Nb3 S4 (P63/m, no. 176) by r2SCAN -> shear modulus μ 53.4 GPa, E 135 GPa, ν 0.26, mass per unit volume 4.95 g/cc, K 91.5 GPa, universal anisotropy 0.35
Ga1 Pd5 Sc1 (P4/mmm, no. 123) by r2SCAN -> shortest Pd–Ga bond length 2.51 Å, nearest-neighbour Pd–Pd distance 2.81 Å, shortest Sc–Pd bond length 2.81 Å
YCuSnTeSe2 (Cmcm) by r²SCAN+rVV10 -> electron band mass 0.44 m_e
In1 Ti1 Zn2 (P4/mmm, no. 123) by r2SCAN -> average Bader volume of Ti 11.9 Å3, average Bader volume of Zn 16.6 Å3, average Bader volume of In 20.8 Å3